DFT results

Co$_3$Ca$_2$Ge$_5$ (space group C2/c) / r2SCAN meta-GGA / average Bader charge of Ca: 1.36 e / average Bader charge of Co: -0.32 e / average Bader charge of Ge: -0.35 e
ZnAu$_2$Ag$_3$ (space group Cmmm) / r2SCAN meta-GGA / average Bader charge of Ag: 0.09 e / average Bader charge of Au: -0.39 e / average Bader charge of Zn: 0.51 e
MoNiPd (space group Imm2) / r2SCAN meta-GGA / average Bader charge of Mo: 0.75 e / average Bader charge of Ni: -0.20 e / average Bader charge of Pd: -0.55 e
La$_6$N$_5$S (space group C2/m) / r2SCAN meta-GGA / average Bader charge of La: 1.76 e / average Bader charge of N: -1.83 e / average Bader charge of S: -1.42 e